Ba3As2O6 (R-3m), no spin by r2SCAN meta-GGA → formation energy per atom -2.4 eV/atom
PdSbO4 (Cmmm) by r2SCAN meta-GGA → formation energy per atom -1.0 eV/atom
Pt7Ge(SO4)8 (P-1) by HSEsol → formation energy per atom -1.1 eV/atom
NaLaTiO4 (Cmc21, No. 36) by HSE06 hybrid DFT → formation energy per atom -3.0 eV/atom
Sm2Ga3Ge (Pmm2, No. 25) by r2SCAN+rVV10 → formation energy per atom -0.8 eV/atom
Pu2In3Bi3 (Pmmm, No. 47) by r2SCAN meta-GGA → formation energy per atom -0.4 eV/atom
CsDyZnO3 (Cmcm) by HSE06 hybrid DFT → formation energy per atom -2.3 eV/atom
Y2Au2In (P4/mbm, No. 127) by r2SCAN meta-GGA → formation energy per atom -0.9 eV/atom